First-principles data

DFT (r2SCAN) predicts that Si substituting for Ni at the Σ9 (221)[1-10] symmetric tilt grain boundary in CsCl-type NiAl (substituting on the most compressed Ni site, one solute atom per 0.74 nm²) (remark: not checked against measurements) has a segregation energy from a substitutional site in bulk NiAl (negative if bound) of -1.71 eV.